Simulation summary

compound; space group; system; method; cell volume per atom [Å^3/atom]
OTiZr3; Pm-3m; -; SCAN+rVV10; 18
SiSn; Cm; at 3 GPa; DFT-HSE06; 26
Fe6Sc2TaTi3; I4mm; -; DFT-PBEsol; 13
AlCaGa3O7; P1; uniaxial [010] strain of +1%; DFT-PBEsol; 13
Ge7Sn; I-42m; -; DFT-r2SCAN; 24
MgPb3SnTe5; R3m; -; DFT-r2SCAN; 33
Ba2O5SiSr; I4/mcm; -; DFT-r2SCAN; 16
CdSeTe2Zn2; I-4m2; -; DFT-PBEsol; 28